First-principles data

Compound & Symmetry & Case & Functional & Remark & Electron capture cross-section σ$_n$ at 300 K via direct multiphonon emission, defect charge q = -1 before capture [cm²] \\
\hline
hexagonal La2O3 & P-3m1 & Zn on La's site, net spin 0 μB at charge -1 and 1 μB at charge -2 & r2SCAN + one-dimensional multiphonon theory with HSE06 coupling & one charge is never the lowest (negative U); one vibration describes it poorly; from an extrapolated curve; other routes probably dominate; such values missed their lab check badly, and real capture can be far faster & 1.3e-23 \\